Calculated properties

Fm-3m Cu(100) on R-3m KHoS2(10-11) / r2SCAN+rVV10 / d$_{min}$ (film–substrate): 2.31 angstrom / interface dipole barrier: 2.06 eV